DFT results

The (111) surface of double perovskite Ba2YSbO6 (Fm-3m) (ending in half a plane of Y over BaO3, from the bulk band edges) was studied in DFT-HSE06, where its valence band maximum below the vacuum level equals 3.81 eV. Within DFT-r2SCAN, As on Ga's site next to a vacancy of Ga in zinc-blende GaAs (F-43m) (remark: As_Ga–v_Ga can rearrange into a lower defect) is found to have a (0/−) thermodynamic transition level above the valence band edge of 0.17 eV and a (−/2−) thermodynamic transition level above the valence band edge of 0.96 eV. Within DFT-r2SCAN, the (110) Fe3N surface (C222_1, No. 20) (Fe-terminated, with FeN beneath) is found to have an isotropic surface stress f (tensile positive) of -0.1 N/m. Within DFT-r2SCAN, the (001) β-CdP2 surface (P4_32_12, No. 96) (Cd-terminated, with P beneath) is found to have an isotropic surface stress f (tensile positive) of -0.1 N/m.